1. Y(SeO3)2 (P21/c): DFT (r2SCAN) yttrium phonon band centre 171 cm^-1, selenium phonon band centre 256 cm^-1, oxygen phonon band centre 416 cm^-1